DFT-r2SCAN predicts that V2S3 [P21/m] has a magnetic moment of 0.00 μB/atom.
r²SCANh predicts that orthorhombic SnPt₃₅S₃₆ [Pmmm] has a magnetic moment of 0.00 μB/atom.
r²SCAN+rVV10 predicts that rhombohedral Al₄PS₃Cl₃ [R3̄m] has a magnetic moment of 0.00 μB/atom.
DFT-r2SCAN predicts that trigonal LaSr₂N₂Cl [P3̄m1] has a magnetic moment of 0.00 μB/atom.
rev-vdW-DF2 predicts that triclinic NbO₅N [P1̄] has a magnetic moment of 0.00 μB/atom.
DFT-r2SCAN gives monoclinic ordered GeSe₀.₈S₀.₂ [C2/m] a magnetic moment of 0.00 μB/atom.
r²SCAN+rVV10 gives cubic Al₃Y₅Se₁₂ [Ia3̄d] a magnetic moment of 0.00 μB/atom.
DFT-r2SCAN predicts that tetragonal Ir₂Fe₂Mg [P4/nmm] has a magnetic moment of 1.61 μB/atom.
DFT-r2SCAN predicts that tetragonal Ru₃Zr₄Ca₂O₂ [I4/mmm] has a magnetic moment of 0.00 μB/atom.
r²SCAN+rVV10 gives rhombohedral InScS₂ [R3̄m] a magnetic moment of 0.00 μB/atom.
DFT-PBEsol gives monoclinic Cu₂Ni₃ [C2/m] (remark: the magnetic order is undecided) a magnetic moment of 0.00 μB/atom.
DFT-r2SCAN gives LiV4C4 [I4/mmm] a magnetic moment of 0.00 μB/atom.
DFT-r2SCAN predicts that tetragonal CoLaN₂ [P4/nmm] has a magnetic moment of 0.00 μB/atom.
DFT-r2SCAN predicts that rhombohedral W₁₆Zr₇SbO₆₄ [R3] has a magnetic moment of 0.00 μB/atom.
DFT-r2SCAN gives Na15Mg4Al7Sn4O30 [C2] a magnetic moment of 0.00 μB/atom.
DFT-r2SCAN gives orthorhombic Ta₂HfC₃ [Cmcm] a magnetic moment of 0.00 μB/atom.
r²SCANh gives monoclinic Nd₄Sr₃O₉ [C2/m] (remark: 4f moments left out) a magnetic moment of 0.00 μB/atom.
HSEsol predicts that rhombohedral Ba₄SrH₄(CN₂)₃ [R3̄m] has a magnetic moment of 0.00 μB/atom.
r²SCAN+U gives monoclinic Mo₂AgCaO₈ [C2] a magnetic moment of 0.00 μB/atom.
DFT-r2SCAN predicts that monoclinic V₄CsO₁₀ [C2/m] (remark: the magnetic order is undecided) has a magnetic moment of 0.00 μB/atom.
DFT-r2SCAN predicts that Rh2AgSn [Fm-3m] has a magnetic moment of 0.00 μB/atom.
r²SCAN+rVV10 gives monoclinic Nb₂HfTe₉ [P2₁/m] a magnetic moment of 0.00 μB/atom.
DFT-r2SCAN gives orthorhombic MgB₂C₂ [Cmce] a magnetic moment of 0.00 μB/atom.
DFT-r2SCAN gives orthorhombic Ga₃RbO₅ [P2₁2₁2₁] a magnetic moment of 0.00 μB/atom.